DFT results

Within HSE06, C₆H₆CoN₈O₄ [C2/c] is found to have a computed least direct gap of 4.60 eV.